InSnSe3 (space group P-31m) by rVV10 -> E$_{f}$ -0.34 eV atom⁻¹
lanthanum iron aluminum oxide (La$_{2}$FeAlO$_{6}$) (space group C2/m, No. 12), Ge incorporated on the Al sublattice (Ge$_\text{Al}$), on 1 of 4 sublattice sites by r²SCAN (remark: not the ground state) -> substitution energy 4.29 eV
MgCu2O3 (space group Pmmn) by r2SCAN+D3(BJ)+SOC -> mean density of states in a window of roughly ±0.4 eV centred on E$_{F}$ 0.346 states/eV per atom
Ta3W5 (space group P4/mmm), (110) surface, 6.8 Å film by HISS -> electron work function 5.03 eV